Computed values

HSE06 predicts that ScZnAlC2 (space group P-4m2) (at 4 GPa) has a computed bandgap of 1.42 eV.

PBE gives Ta2TiVC4 (space group P2/m) (+3% biaxial strain in the (001) plane) a computed bandgap of 0.00 eV.

HSE06@PBE gives Ge2Y2Te5 (space group P-3m1) (+0.75% biaxial strain in the (0001) plane) a computed bandgap of 1.34 eV.

GW (G₀W₀@PBE) predicts that 1T-SnSe2 (+1% biaxial strain in the (0001) plane) has a computed bandgap of 0.61 eV. Measurements on SnSe2 (P-3m1) find a band gap of 1.0 eV (n-type).

WC gives ordered Sn0.5Si0.5O2 (space group Cmmm) a computed bandgap of 2.08 eV.

PBEsol gives ordered In0.6Ga0.4N (space group Cm) (+1.5% uniaxial strain along [010], other dimensions held) (remark: doubtful: the gap is so narrow that the bands may be crossed or inverted) a computed bandgap of 0.12 eV.

LDA predicts that Pb2Cd2SeTe3 (space group Pmmm) has a computed bandgap of 0.00 eV.

PBE gives La2Ag3Pd3Al4 (space group Amm2) (-2.4% biaxial strain in the (100) plane, other dimensions held) a computed bandgap of 0.00 eV.

HSE06@PBE gives Ge2SiCN4O2 (space group P1) a computed bandgap of 5.25 eV.

HSE06@PBE gives InGa2N3 (space group P6_3mc) (+1% uniaxial strain along [11-20]) a computed bandgap of 1.61 eV.

PBEsol gives Th2BiPTe2 (space group P-4m2) a computed bandgap of 0.00 eV.

HSE06 predicts that diamond (C) has a computed bandgap of 5.34 eV. Experiment gives C (Fd-3m) a band gap of 5.45 eV (diamond, 298 K).

r²SCAN predicts that In2Hf2O7 (space group C2/m) has a computed bandgap of 3.24 eV.

r²SCAN predicts that PdPb2 (space group I4/mcm) (+3% biaxial strain in the (001) plane) has a computed bandgap of 0.00 eV. Experiment gives unstrained PdPb2 (C16, I4/mcm) a band gap of 0 eV (a metal, no gap).

rSCAN gives BaPbHfZrO6 (space group Pmmm) a computed bandgap of 3.87 eV.

GW (G₀W₀@PBE) predicts that ordered Ge0.5Si0.5O2 (space group P6_3) has a computed bandgap of 7.41 eV.